Computed values

Calculations on Sn on Nb's site in amorphous Ni60Nb40 (mean over sites) with RPBE on r²SCAN geometries (remark: not checked against measurements; a learned potential made the glass; only 2 sites gave a value; sites were chosen for an easy hop of the host's atom) yield a barrier to hop into a neighbouring Nb vacancy of 0.41 eV.